SnNiSc (Pnma), relaxed using the r2SCAN functional, b the shortest axis and c the longest
functional: HSE06
Sharvin conductance per unit area through the (001) plane: 0.324 ×10¹⁵ S/m²
Sharvin conductance per unit area through the (100) plane: 0.431 ×10¹⁵ S/m²
Sharvin conductance per unit area through the (010) plane: 0.500 ×10¹⁵ S/m²
Sharvin conductance per unit area through the (110) plane: 0.478 ×10¹⁵ S/m²
Sharvin conductance per unit area through the (101) plane: 0.398 ×10¹⁵ S/m²
Sharvin conductance per unit area through the (011) plane: 0.464 ×10¹⁵ S/m²

BN (F-43m), Ga on B's site, neutral
functional: r2SCAN + T-matrix and Boltzmann transport
remark: this method missed its lab check
concentration of defects at which the phonon thermal conductivity at 300 K falls by 10%: 3.3e+18 per cm³
concentration of defects at which the phonon thermal conductivity at 300 K falls by 50%: 6.7e+19 per cm³

(0001)-oriented β-Si$_{3}$N$_{4}$ with surface concentrations of 6.0 × 10¹⁴ NH$_{2}$/cm² and 6.0 × 10¹⁴ NH/cm², surface N atom (bonded to H and Si, and to Si of the adsorbate; 0.1 Å below the adsorbate-free surface's top heavy atom) beside the adsorbed product of the step N-H* + N-SiHCl2* → (N)2SiHCl* + HCl (earlier: SiHCl3 binds at N-H and loses Cl as HCl), surface concentration Γ = 0.67 nm⁻²
functional: r2SCAN ΔSCF on r2SCAN+rVV10 geometries
remark: its lab check passed, but had no case like this; the product may have lower forms
N 1s XPS binding energy referred to the vacuum level of the surface before adsorption and calibrated to a single measured peak: 401.30 eV
N 1s core-level shift with respect to the substrate line: 0.88 eV
ΔBE_initial(N 1s) vs. substrate peak: 0.35 eV
core-hole screening contribution to the N 1s BE shift relative to the substrate signal: 0.53 eV

reaction 5 MoF6(g) + 13 SiH3CH3(g) → Mo5Si3(s) + 10 SiF3CH3(g) + 39/2 H2(g) + 3 CH3(g)
functional: ωB97M-V with measured sublimation enthalpies and rev-vdW-DF2's formation energy of the solid
remark: this method missed its lab check
enthalpy of reaction at 298 K: -43.03 eV